Simulation summary

## bare ruthenium(0001), reaction HfCp(OMe)3 → C8H13HfO3* + H* (by C-H scission; HfCp(OMe)3 = (cyclopentadienyl)trimethoxohafnium) at a full inhibitor layer of bis(dimethylamino)dimethylsilane (bound by SiMe2(NMe2)2 → SiC6H17N2* + ½ H2; 1.9 per nm²), less one molecule per cell,, 1.57 nm² surface unit cell
rev-vdW-DF2//r2SCAN+rVV10 results
remark: not checked against measurements
energy of the transition state with respect to the separated reactants: -0.55 eV
activation barrier relative to the adsorbed state: 0.79 eV
TS energy on the inhibited surface relative to that on the uninhibited surface, each at its best site: 1.28 eV
reaction energy from the separated reactants to the adsorbed products: -1.17 eV

## amorphous SiO2 with 4.1 OH per nm², reaction Ru(tmm)(CO)3 → Ru(tmm)(CO)2* + CO (Ru(tmm)(CO)3 = tricarbonyl(trimethylenemethane)ruthenium) at a full inhibitor layer of 1,3-dimethylimidazol-2-ylidene (bound by IMe + H* → C5H9N2*; 0.7 per nm²), 1.45 nm² cell
optB88-vdW//r2SCAN+rVV10 results
remark: not checked against measurements; from a constrained structure, not a true saddle; one patch of a glass that a learned potential made; the slab has a lower form
energy of the transition state with respect to the separated reactants: 0.75 eV
activation barrier relative to the adsorbed state: 1.65 eV
TS energy on the inhibited surface relative to that on the uninhibited surface, each at its best site: 0.04 eV

## bare W(110), reaction MoCp2H2 → C10H11Mo* + H* (by C-H scission; MoCp2H2 = bis(cyclopentadienyl)dihydridomolybdenum) at a full inhibitor layer of butanethiol (bound by BuSH → C4H9* + S* + ½ H2; 2.7 per nm²), 1.48 nm² cell
rev-vdW-DF2//r2SCAN+rVV10 results
remark: not checked against measurements; the inhibitors move aside, over an unknown barrier; the top may be a constrained point on the way into the layer
energy of the transition state with respect to the separated reactants: 0.42 eV

## amorphous Al₂O₃ with 7.2 OH per 100 Å² of surface, reaction O-H* + SiH2Cl2 → O-SiH2Cl* + HCl, 1.11 nm² surface unit cell
r2SCAN+rVV10 results
remark: this method missed its lab check on barriers; one patch of a glass that a learned potential made; other bonds change too; the saddle covers only part of the step; the slab has a lower form
energy of the transition state with respect to the separated reactants: -0.92 eV